Computed values

crystal; space group; functional; result
CuP4O11; P-1; r²SCAN+U; "mean Cu Bader volume 9.1 Å3; mean P Bader volume 2.9 Å3; mean O Bader volume 16.0 Å3"
zircon-type ScPO4; -; r²SCAN; "mean Sc Bader volume 8.1 Å3; mean P Bader volume 2.7 Å3; mean O Bader volume 13.0 Å3"
Rb2ZnSe2; Ibam; r²SCAN+rVV10; "mean Rb Bader volume 29.8 Å3; mean Zn Bader volume 13.8 Å3; mean Se Bader volume 42.0 Å3"
Ag4Au3Zn4; Imm2; r²SCAN; "mean Ag Bader volume 16.9 Å3; mean Au Bader volume 19.8 Å3; mean Zn Bader volume 13.1 Å3"
Li2(SH)(SeH); Pm; r²SCAN; "mean Li Bader volume 3.9 Å3; mean H Bader volume 7.7 Å3; mean Se Bader volume 41.6 Å3; mean S Bader volume 37.5 Å3"
Pd5InS; P4/mmm; r²SCAN; "mean Pd Bader volume 16.4 Å3; mean In Bader volume 14.6 Å3; mean S Bader volume 14.2 Å3"
La2Pd8P; Amm2; r²SCAN; "mean La Bader volume 20.9 Å3; mean Pd Bader volume 18.3 Å3; mean P Bader volume 15.3 Å3"
BaCuPuTe4; P21/m; r²SCAN+rVV10; "mean Ba Bader volume 27.9 Å3; mean Cu Bader volume 15.3 Å3; mean Pu Bader volume 22.3 Å3; mean Te Bader volume 38.0 Å3"
Zr3FeRh2; P4/mmm; r²SCAN; "mean Zr Bader volume 14.0 Å3; mean Fe Bader volume 18.3 Å3; mean Rh Bader volume 21.8 Å3"
Co2RhIr3; R-3m; r²SCAN; "mean Co Bader volume 10.3 Å3; mean Rh Bader volume 13.3 Å3; mean Ir Bader volume 15.2 Å3"
NiAs; P-6m2; r²SCAN; "mean Ni Bader volume 11.3 Å3; mean As Bader volume 17.4 Å3"
ScZrGa; I4mm; r²SCAN; "mean Sc Bader volume 13.2 Å3; mean Zr Bader volume 23.5 Å3; mean Ga Bader volume 24.9 Å3"
Y9AlGe3S21; R3; r²SCAN; "mean Y Bader volume 14.6 Å3; mean Al Bader volume 4.6 Å3; mean Ge Bader volume 11.8 Å3; mean S Bader volume 26.5 Å3"
WNi6Ag; P4/mmm; r²SCAN; "mean W Bader volume 13.2 Å3; mean Ni Bader volume 11.1 Å3; mean Ag Bader volume 14.7 Å3"
Na4Np3PuS8; R-3m; r²SCAN; "mean Na Bader volume 9.6 Å3; mean Np Bader volume 20.9 Å3; mean Pu Bader volume 20.7 Å3; mean S Bader volume 32.8 Å3"
Cs2MnI2Br4; I4/mmm; r²SCAN+U+rVV10; "mean Cs Bader volume 38.1 Å3; mean Mn Bader volume 11.2 Å3; mean I Bader volume 43.8 Å3; mean Br Bader volume 35.8 Å3"
ScHfP2; I41/amd; r²SCAN; "mean Sc Bader volume 10.4 Å3; mean Hf Bader volume 13.3 Å3; mean P Bader volume 24.5 Å3"
Y7Pt3; P63mc; r²SCAN; "mean Y Bader volume 21.8 Å3; mean Pt Bader volume 39.1 Å3"
NaCrSnS4; Pm; r²SCAN; "mean Na Bader volume 10.2 Å3; mean Cr Bader volume 9.8 Å3; mean Sn Bader volume 14.2 Å3; mean S Bader volume 29.1 Å3"
La4SbP2Se; P2/m; r²SCAN+rVV10; "mean La Bader volume 23.1 Å3; mean Sb Bader volume 41.5 Å3; mean P Bader volume 33.4 Å3; mean Se Bader volume 34.9 Å3"
PbFeIn2O6; R3; r²SCAN+U; "mean Pb Bader volume 17.1 Å3; mean Fe Bader volume 8.2 Å3; mean In Bader volume 12.0 Å3; mean O Bader volume 13.1 Å3"
ordered SiTe0.5Se1.5; Cm; r²SCAN+rVV10; "mean Si Bader volume 10.2 Å3; mean Te Bader volume 44.1 Å3; mean Se Bader volume 38.6 Å3"
Te; C2/m; r²SCAN+rVV10; mean Te Bader volume 32.0 Å3
C4H6CuN6S2; P21/c; r²SCAN+rVV10; "mean Cu Bader volume 11.8 Å3; mean C Bader volume 8.0 Å3; mean N Bader volume 13.8 Å3; mean H Bader volume 4.1 Å3; mean S Bader volume 26.9 Å3"
BaSrZnSe3; Pnma; r²SCAN+rVV10; "mean Ba Bader volume 27.3 Å3; mean Sr Bader volume 19.5 Å3; mean Zn Bader volume 14.3 Å3; mean Se Bader volume 35.4 Å3"
CaNi3AgB; P6/mmm; r²SCAN; "mean Ca Bader volume 12.8 Å3; mean Ni Bader volume 13.9 Å3; mean Ag Bader volume 19.1 Å3; mean B Bader volume 7.8 Å3"
CrTa2O5N; Cm; r²SCAN+U; "mean Cr Bader volume 7.9 Å3; mean Ta Bader volume 9.2 Å3; mean O Bader volume 12.3 Å3; mean N Bader volume 13.2 Å3"
Y6Pt2Te3Se; C2/m; r²SCAN+rVV10; "mean Y Bader volume 16.2 Å3; mean Pt Bader volume 36.4 Å3; mean Te Bader volume 40.3 Å3; mean Se Bader volume 32.6 Å3"
Sr2O(CN2); R-3m; r²SCAN; "mean Sr Bader volume 17.6 Å3; mean C Bader volume 7.9 Å3; mean O Bader volume 18.7 Å3; mean N Bader volume 19.8 Å3"
Ti3FeIr2GaAl2; Amm2; r²SCAN; "mean Ti Bader volume 9.9 Å3; mean Fe Bader volume 20.3 Å3; mean Ir Bader volume 25.6 Å3; mean Ga Bader volume 15.1 Å3; mean Al Bader volume 8.3 Å3"
Th3BSe2; C2/m; r²SCAN+rVV10; "mean Th Bader volume 23.9 Å3; mean B Bader volume 20.9 Å3; mean Se Bader volume 28.9 Å3"
Zr3Ti4; P63/m; r²SCAN; "mean Zr Bader volume 24.1 Å3; mean Ti Bader volume 16.7 Å3"